Calculated properties

formula; space group; system; theory; result
InNiLa3S7; No. 173; -; r²SCAN; "distance to the convex hull 8 meV per atom; energy of cohesion 5.11 eV/atom; density 4.78 g/cm3"
UO2Br (010) surface; No. 63; terminated by Br over UO; r2SCAN+rVV10; "cleavage energy per unit area 14.7 meV/Å^2; mean in-plane tensile surface stress 0.1 N/m"